First-principles data

Within HSE06 hybrid DFT, SnTl2F6 (P-3m1) is found to have a calculated band-gap energy of 5.49 eV.
ThCr2Si2-type Co2SrSi2 (001) (non-spin-polarized) was studied in DFT (PBE), where its vacuum work function equals 1.73 eV.
ScInAs2O8 (P21/c) was studied in r2SCAN meta-GGA, where its calculated smallest direct gap equals 3.81 eV.
In experiments on TiB (Pnma), the density is 4.5 g/cm³ and the cohesive energy is 279 kcal/mol (298 K). TiB (Pnma) was studied in r2SCAN meta-GGA, where its ρ_calc equals 4.60 g cm⁻³, its E_hull (compound itself excluded from the hull) equals -24 meV per atom, its cohesion energy equals 6.33 eV/atom and its electronic density of states at the Fermi level N(E_F) equals 0.45 per eV per atom.
NbNaF6 (R-3) was studied in r2SCAN meta-GGA, where its ΔH_f equals -3.36 eV/atom.
sodium-doped SnS with a dopant concentration of 10^18.6 cm⁻³, grown at 400 °C and anion share 1 was studied in VASP (PBEsol with hybrid band edges), where its log10 of the hole concentration in cm⁻³ equals 18.95, its acceptor level E_A equals 0.00140 eV, its log10 of the solid solubility limit in atoms/cm³ equals 20.00 and its supersaturation expressed as a chemical potential difference equals -0.362 eV.
Cu2Ba (11-20) (P6/mmm) was studied in DFT (PBE), where its vacuum work function equals 2.76 eV.
Within r2SCAN meta-GGA, IrAlSi (F-43m) is found to have a ρ_calc of 8.65 g cm⁻³, a cohesion energy of 5.80 eV/atom and an electronic density of states at the Fermi level N(E_F) of 0.51 per eV per atom.
SiO2: α-quartz with 1 C and 3 N added, and 2 O removed, structure ca518f was studied in our DFT code (PBEsol), where its energy relative to the starting structure equals -4.94 eV.
BiNi2Sb (P-6m2) was studied in r2SCAN meta-GGA, where its net magnetic moment μ equals 0.00 μB per atom.
Within band alignment in G0W0 (on r2SCAN's bands), TiPbGeO6 (10-11) (P312) is found to have a G0W0 ionization potential of 8.73 eV and a depth of the G0W0 conduction band minimum below the vacuum level at the most stable surface of 6.17 eV.
Within r2SCAN meta-GGA, Sc2LiCCl2 (P-3m1) is found to have a net magnetic moment μ of 0.00 μB per atom.
MgErNaCl6 (Fdd2) was studied in r2SCAN+rVV10, where its ΔH_f equals -2.40 eV/atom.
Cl/Si2Ge1Si1/CN under 1% tensile strain at a hole density of 2.45×10¹³ cm⁻² was studied in Quantum ESPRESSO (PBE, charged gate), where its electric-field-induced band gap shift equals -92 meV.
The (100) surface of Zr3S4 (I4/mmm) was studied in r2SCAN+rVV10, where its vacuum work function equals 3.77 eV.
CuGaSe2:Mg (N_Mg = 10^19 cm⁻³, T_growth = 400 °C, anion share = 1, Cu share = 0.1) was studied in VASP (PBEsol with hybrid band edges) (remark: a lower limit), where its log10 of the solid solubility limit in atoms/cm³ equals 21.50.